formula  space group  functional  remark  magnetic moment [μB per atom]
Cr3Si-type Nb3Al  -  r2SCAN+rVV10  -  0.0
1T-VSe2  P-3m1  RPBE  in its own antiferromagnetic order  0.0